Computed values

At the BEEF-vdW level, the (010) surface of TiMo3 (space group Immm) (6.6 Å film) (remark: doubtful: it includes the strain energy of another functional's geometry) shows a surface energy of 2.81 J/m2. According to PET-OMat-S (machine-learned potential), manganese-site copper (site 1 of 3) in intermetallic MnGa (space group R-3m, #166) (site fraction 1/13) has a substitution energy of 0.37 eV. According to vdW-DF2, a neutral copper-on-aluminum antisite (14-fold site) in intermetallic IrCuAl2 (space group Cmme, #67) (32 atoms per supercell, pure elements as reference) has a formation energy of 1.13 eV. At the PBEsol level, intermetallic VRh5 (space group Amm2, #38) shows a density of states within about 0.4 eV of the Fermi level of 1.115 states/eV per atom.